DFT results

According to r2SCAN, HfTi3Ga4Sb4 (I4mm) has a lowest zone-center optical phonon frequency (negative if imaginary) of 52.57 cm⁻¹.
At the PBEsol level, HfNiCuIn (F-43m) (remark: without LO-TO splitting) shows a highest phonon wavenumber at q = 0 (without LO–TO splitting) of 183 cm⁻¹.
At the rMS-RPBEl level, Zr₃PtCu₂Al₃ (P6̄2m) shows an atomic volume of 17.0 Å³ per atom.
At the r2SCAN level, Na₂LaBiSe₄ (P2/m) shows a hole effective mass m_h* harmonically averaged over directions of 0.502 m_e.
According to r2SCAN, CrGeS₂ (R3̄m) (at the lattice parameters of CrSnS₂) has a magnetic moment per atom of 0.71 μ_B/atom.
According to HSE06, calcium ferrate(VI) (I4̄) (at the lattice parameters of CaRuO₄) has a calculated minimum direct band gap of 3.048 eV and a maximum atom-resolved spin moment of 1.487 μB.
According to SOGGA, MgNi2Ga (P4/mmm) has an elastic stiffness coefficient c13 of 132.1 GPa, an elastic stiffness coefficient c33 of 147.9 GPa, an elastic stiffness coefficient c44 of 101.8 GPa, a ν_VRH of 0.341, a longitudinal wave speed c_L in a polycrystal of 5.383 km/s and a transverse acoustic velocity v_T in polycrystalline form of 2.646 km/s.
At the PET-OMat-S (machine-learned potential) level, Ta₂Nb₂Pt (Cm) shows an atomic volume of 17.7 Å³ per atom.
At the MS-PBEl level, LaCu (P6₃/mmc) shows a calculated E_gap of 0.00 eV.
At the r2SCAN level, SrYCuSe₃ (Cmcm) shows a hole effective mass m_h* harmonically averaged over directions of 0.528 m_e.
At the AM05 level, RbNS3 (R3m) shows a calculated E_gap of 0.00 eV.
At the r2SCAN level, NaHgBiS₄ (I4̄) shows an electron effective mass m* of 0.49 m_e.
At the PBEsol level, Hf₃TaO (Pm3̄m) (under uniaxial strain of +1.5% in the [110] direction) shows a lowest zone-center optical phonon frequency (negative if imaginary) of 112.5 cm⁻¹.
According to MACE-MPA-0 (machine-learned potential), Sc₂O₂Se (P3̄m1) (remark: without LO-TO splitting) has a highest phonon wavenumber at q = 0 (without LO–TO splitting) of 441 cm⁻¹.
At the optB88-vdW level, ZnBiAsSe (R3m) shows a calculated E_gap of 0.21 eV.
At the PBEsol+DMFT level, Fe₂Ga₂S₅ (P3̄m1) (remark: not the ground state) shows a calculated E_gap of 0.48 eV.
According to SG4, Nb4VMo (P-3m1) has an atomic volume of 16.4 Å³ per atom.
According to GFN1-xTB (tight binding), InGa₅BAs₇ (R3m) has a lowest zone-center optical phonon frequency (negative if imaginary) of 23.36 cm⁻¹.
At the PBEsol level, MgTi₂Sn (P4/mmm) shows a density of states within about 0.2 eV of the Fermi energy of 1.003 states/eV per atom, a Fermi-surface average of v_F of 3.013 10⁵ m/s, a G_VRH of 58.12 GPa, a Hill-averaged Young's modulus of 145.6 GPa, an elastic stiffness coefficient c11 of 143.8 GPa and an elastic stiffness coefficient c12 of 75.22 GPa.
According to rev-vdW-DF2, HfTaGe (Ima2) has a density of states within about 0.2 eV of the Fermi energy of 0.512 states/eV per atom.
At the PBEsol level, Pd₄AuIn (C2/m) (at a pressure of 6 GPa) shows an atomic volume of 15.2 Å³ per atom.
According to r2SCAN, Ru6AlSi (P4/mmm) has an E_f of 0.03 eV per atom.
At the PET-MAD-S 1.6 (machine-learned potential) level, Pt₇In (Fm3̄m) shows an E_f of -0.22 eV per atom.
According to N12, V₂In (I4/mmm) has an atomic volume of 15.7 Å³ per atom.